{"compound": "amorphous SiO2 with 4.1 OH per nm²", "system": "reaction O-H* + MoO2Br2 → O-MoOBr2(OH)*, 1.45 nm² cell", "method": "r2SCAN+rVV10", "remark": "one patch of a glass that a learned potential made; the slab has a lower form", "final-state (FS) bond length of the new H–O bond [Å]": 1.03, "final-state (FS) bond length of the new Mo–O bond [Å]": 1.95}